Crystal, Case, Theory, Remark, I_IR per cell (E ⊥ surface) [km/mol]
α-cristobalite SiO2(101) with 4.9 single silanols per nm², "band of the torsion of OH bonded to Si (mixed with the rock of CH3 bonded to N; the highest in wavenumber of 3 such; one mode per cell) at the reacting site after the step O-H* + SiMe2(NMe2)2 → O-SiMe(NMe2)2* + CH4, 1.6 nm² cell", rev-vdW-DF2, not checked against measurements; the product may have lower forms, 33